First-principles data

Within DFT-HSE06, an N vacancy with added 2 H near the interface of Al2SiO5 on GaN(0001) (1.5 Å into the GaN from interface 1, the Ga face, (0001), of GaN against Al2SiO5) (remark: one site in one model; the defect moves or rebonds away from this site; includes a wider rearrangement of the stack; its depth differs with its charge; this method missed its lab check) is found to have a +3/+1 CTL relative to the GaN VBM of 1.84 eV. N-vacancy defect near the interface between HfO2 and GaN(0001) (d = 6.2 Å from interface 2 into GaN, (000-1) N-face of GaN abutting HfO2, NN: 4 Ga) was studied in DFT-r2SCAN (remark: one site in one model; one charge is only metastable; the same calculation in HSE06 missed its lab check), where its +2/+1 CTL relative to the GaN VBM equals -0.01 eV, its +1/0 CTL relative to the GaN VBM equals 2.42 eV and its 0/-1 CTL relative to the GaN VBM equals 2.51 eV. Within DFT-HSE06, O-vacancy defect near the interface between Al2O3 and GaN(0001) (a-Al2O3/GaN(0001) Ga-face, interface 1, 4.8 Å into the a-Al2O3) (remark: one site in one model; includes a wider rearrangement of the stack; the defect moves or rebonds away from this site; a lower structure may be missing; this method missed its lab check) is found to have a +2/0 CTL relative to the GaN VBM of 2.96 eV. an N vacancy with added 2 H near the interface of pseudomorphic Al0.25Ga0.75N on GaN(0001) (1.0 Å into the Al0.25Ga0.75N from interface 1, the Ga face, (0001), of GaN against Al0.25Ga0.75N) was studied in DFT-HSE06 (remark: one site in one model; one charge is only metastable; this method missed its lab check), where its +2/+1 CTL relative to the GaN VBM equals -0.28 eV, its +1/0 CTL relative to the GaN VBM equals 3.40 eV and its +1/-1 CTL relative to the GaN VBM equals 3.30 eV. an N vacancy with added OH near the interface of Si3N4 on the polar faces of GaN (in the GaN, 1.4 Å away from interface 1 with Si3N4, gallium face (0001)) was studied in HISS (remark: one site in one model; a metastable level in HSE06; the passivant doesn't stay bonded at the defect; includes a wider rearrangement of the stack; the same calculation in HSE06 missed its lab check), where its +2/+1 CTL relative to the GaN VBM equals 3.38 eV and its +1/0 CTL relative to the GaN VBM equals 1.26 eV. Within HISS, V_O + F near the SiO2/GaN(1-100) interface (0.7 angstroms inside the SiO2 (amorphous) from interface 1) (remark: one site in one model; the same calculation in HSE06 missed its lab check) is found to have a +1/-1 CTL relative to the GaN VBM of 3.96 eV. Within HISS, Ga vacancy near the pseudomorphic Al0.5Ga0.5N/GaN(0001) interface (d = 6.2 Å from interface 1 into GaN, (0001) Ga-face of GaN abutting Al0.5Ga0.5N, NN: 4 N) (remark: one site in one model; the same calculation in HSE06 missed its lab check) is found to have a 0/-1 CTL relative to the GaN VBM of 1.80 eV, a -1/-2 CTL relative to the GaN VBM of 2.28 eV and a -2/-3 CTL relative to the GaN VBM of 2.70 eV.